First-principles data

[r2SCAN+U] Mg1 O8 V3 Zn2 in C2/m: bulk modulus = 178 GPa
[r2SCAN+rVV10] C10H17N3PbS2 in P-1: hole mass (at 20° from c) = 0.45 m_e, hole mass (at 20° from the normal to the ac plane) = 1.7 m_e, hole mass (at 4° from a) = 7.6 m_e
[r²SCAN] Ca8Pd3Pt2 in Cmmm: states at the Fermi level per eV per atom of its element (Ca 3d) = 0.25, states at the Fermi level per eV per atom of its element (Pd 4d) = 0.065, states at the Fermi level per eV per atom of its element (Pt 5d) = 0.048
[r²SCAN] Ag1 Pd2 Se3 in P-3m1: interband ε2 (3 eV) = 13, interband ε2 (5 eV) = 4.3